Calculated properties

We ran DFT-HSE06 on orthorhombic MgVO3 (Cmcm, #63) (remark: doubtful) and found that its calculated largest eigenvalue gap in the neighborhood of the Fermi level is 4.030 eV.
When a thin film exposing the (100) face of Ba2PtPd (thickness ≈ 11 Å, indices referred to the ordered cell) is calculated with DFT-HSE06, the calculated bandgap is 0.00 eV.
When Ti6C5O (C2/m) is calculated with DFT-r2SCAN, the lattice parameter along the a axis is 5.291 Å, the b-axis length is 9.159 Å and the c is 5.287 Å.
We ran DFT-r2SCAN on a Sr_K center in monoclinic KReO4 (C2/c, #15) (1/4 substitution) and found that its largest on-site spin moment is 0.280 μB.
We ran DFT-PBEsol on a neutral Cl interstitial in Rb2NaIrCl6 (I4/m) (30-atom cell, from the pure elements) and found that its defect formation enthalpy ΔH_f is 0.96 eV.
When orthorhombic Zn2GaNO2(100) (Cmc21, #36) (slab thickness = 4.8 Å) is calculated with DFT-r2SCAN, the surface energy per unit area is 1.02 J m⁻².
We ran OFR2 on a v_Ga⁰ center (5-fold site) in tetragonal SrRhGa6 (P4/mmm, #123) (32-atom cell, chemical potentials of the pure elements) (remark: doubtful: it includes the strain energy of another functional's geometry) and found that its defect formation enthalpy ΔH_f is 1.33 eV.
When Mn7CrCo (Fmm2) is calculated with MEAM (force field), the bulk modulus B_0 is 147 GPa.
We ran BLYP on I substituting for Te in Ag2CdSnTe4 (I-42m) (1 in 16) (remark: doubtful: it includes the strain energy of another functional's geometry) and found that its energy of substitution is -0.42 eV.
We ran DFT-r2SCAN on the (10-10) surface of CoNiAs (P-62m) (20.8 Å film) and found that its DOS near E_F (about ±0.2 eV) is 0.732 states/eV per atom.
When a Ta_Ti center in rhombohedral TiMo4 (R-3m, #166) (1/7 substitution) is calculated with DFT-r2SCAN, the lattice parameter along the a axis is 4.453 Å, the c is 13.69 Å, the mean dopant–neighbour distance over the 14 closest atoms is 2.918 Å and the ΔV/V (per-atom volumes) is 0.408 %.
We ran BEEF-vdW on Ce2NiGa10 (I4/mmm) and found that its DOS near E_F (about ±0.4 eV) is 1.064 states/eV per atom and its largest on-site spin moment is 0.878 μB.
We ran DFT-PBEsol on rhombohedral Ru3Co2Ni2 (R-3m, #166) and found that its enthalpy of formation is 0.17 eV per atom.
When AgSn2Se3 (Immm) is calculated with PET-OMat-S (machine-learned potential), the bulk modulus B_0 is 53 GPa.
We ran DFT-r2SCAN on a Ni_Cu center in chalcopyrite CuBS2 (1/8 substitution) and found that its net magnetic moment of the simulation cell (spin only) is 1 μB and its largest on-site spin moment is 0.779 μB.
When a Se_i⁰ center in monoclinic ZrSe2Br2 (C2/m, #12) (30-atom cell, chemical potentials of the pure elements) is calculated with AM05 (remark: doubtful: it includes the strain energy of another functional's geometry), the defect formation enthalpy ΔH_f is 0.99 eV.
We ran DFT-PBEsol on a v_Cu⁰ center in tetragonal MnNiCu2 (P4/mmm, #123) (32-atom cell, chemical potentials of the pure elements) and found that its defect formation enthalpy ΔH_f is 1.41 eV.
We ran HISS+SOC on tetragonal In2PBi(110) (I-42d, #122) (slab thickness = 4.5 Å) and found that its calculated smallest valence-to-conduction band gap at the same k-point is 1.875 eV.
We ran DFT-HSE06 on tetragonal ScAu4 (I4/m, #87) and found that its DOS near E_F (about ±0.2 eV) is 0.238 states/eV per atom.
When tetragonal Sr2CuFeO3S(100) (P4/nmm, #129) (slab thickness = 7.7 Å) is calculated with DFT-PBEsol, the DOS near E_F (about ±0.2 eV) is 0.235 states/eV per atom, the DOS spin polarization near E_F is -57.38 % and the largest on-site spin moment is 3.453 μB.
We ran SevenNet-0+D3(BJ) (machine-learned potential) on an As_S center (site 5 of 5) in trigonal Mg3Zn5S5Te3 (P3m1, #156) (1/15 substitution) and found that its energy of substitution is 1.89 eV.
When a Ca_Mg center in rhombohedral Mg2ScNi9 (R-3m, #166) (1/6 substitution) is calculated with DFT-PBEsol, the DOS near E_F (about ±0.4 eV) is 1.051 states/eV per atom, the DOS spin polarization near E_F is -14.84 %, the net magnetic moment of the simulation cell (spin only) is 4.944 μB and the largest on-site spin moment is 0.221 μB.
When a P_N center in hexagonal Ti4AlCN2 (P63/mmc, #194) (P doping level: 25%) is calculated with mTASK, the DOS near E_F (about ±0.4 eV) is 0.354 states/eV per atom.
We ran vdW-DF3-opt1 on a Cu_Ti center in rock salt TiC (1/16 substitution) and found that its DOS near E_F (about ±0.4 eV) is 0.221 states/eV per atom.